DFT results

Calculations on Al9Co3Y2 (space group Cmcm, #63) with DFT-r2SCAN yield a magnetic moment per atom of 0.00 μ_B/atom.
With r2SCAN with the coupling to phonons, we obtain for PY2 (space group R-3m, #166) an electronic heat capacity coefficient γel (r2SCAN functional) of 9.32 mJ/(mol K²).